Task: estimate the ωB97X-D3(BJ) result for the gas-phase reaction of Al(CH$_3$)$_2$Cl with (CH$_3$)$_3$CNH$_2$ to form Al((CH$_3$)$_3$CNH)(CH$_3$)Cl by proton transfer and CH$_4$ elimination.
Answer: internuclear separation of the reacting Al–C bond in the first reactant 1.94 Å, Mayer bond order in reactant 1 of the Al–C bond involved in the reaction 1.10, Hirshfeld charge of Al in the first reactant 0.58 e, r(H-N) for the reacting bond of reactant 2 1.02 Å and Mayer bond order of the second reactant's reacting hydrogen–nitrogen bond 0.99

Q: What does ωB97X-D3(BJ) give for the transition state of the gas-phase ligand exchange Cu(P(CH3)3)Cp + Al(CH3)3 → Cu(P(CH3)3)(CH3) + Al(CH3)2Cp (singlet path, step 1 of 2)?
A: The aluminum–carbon distance for the bond that the reaction forms is 2.41 Å and the aluminum-carbon bond order from Mayer analysis for the bond that the reaction forms is 0.43.